Computed values

LiCe2GaS5 (Cmc21) by DFT-r2SCAN → volume 21.1 Å³ per atom